Simulation summary

Formula; Space group; Case; Method; Result
Nb1 S4 Se2 Sn2; #156; -; optB86b-vdW; average DOS within approximately ±0.4 eV of the Fermi level 0.259 states/eV per atom
aluminum hafnium zirconium carbide (Al4HfZrC5); #160; -; GGA-PBE; average DOS within approximately ±0.4 eV of the Fermi level 0.156 states/eV per atom
YNi2Si2; I4/mmm; -; r2SCAN meta-GGA; average DOS within approximately ±0.4 eV of the Fermi level 0.568 states/eV per atom
Ru2CoNiAl4 intermetallic; #166; neutral Co_Ni, 32-atom simulation cell; rSCAN; average DOS within approximately ±0.4 eV of the Fermi level 0.242 states/eV per atom
titanium molybdenum nitride (TiMoN); #157; neutral V_N (site 2 of 2), 27-atom simulation cell; DFT-LDA; average DOS within approximately ±0.4 eV of the Fermi level 0.586 states/eV per atom
NbWCrN3; P3m1; -; r2SCAN meta-GGA; average DOS within approximately ±0.4 eV of the Fermi level 0.533 states/eV per atom
CsK2Na intermetallic; #123; -; GGA-PBEsol; "average DOS within approximately ±0.4 eV of the Fermi level 0.852 states/eV per atom; maximum phonon frequency at Γ (simulation cell) 90.22 1/cm; alloy formation enthalpy from the P4/mmm parent compounds CsK3 and CsNa3 3.520 meV atom⁻¹"
hafnium zirconium titanium silicide (HfZr2TiSi4); #6; neutral Si_i, 32-atom simulation cell; r2SCAN meta-GGA; average DOS within approximately ±0.4 eV of the Fermi level 0.334 states/eV per atom
LaYPd5Zn5; P3m1; -; GGA-PBE; average DOS within approximately ±0.4 eV of the Fermi level 0.416 states/eV per atom
copper tin nitride (Cu4SnN4); #215; C_N, 6.25% C substitution; GGA-PBE; average DOS within approximately ±0.4 eV of the Fermi level 0.719 states/eV per atom
Co2Cu intermetallic; #164; -; DFT-LDA; "average DOS within approximately ±0.4 eV of the Fermi level 1.007 states/eV per atom; spin polarization P close to the Fermi level -42.86 %; largest single-site spin moment (m_max) 1.542 μ_B"
cubic Laves phase YRh2; -; La_Y, 25% La substitution; r2SCAN+SOC; average DOS within approximately ±0.4 eV of the Fermi level 0.656 states/eV per atom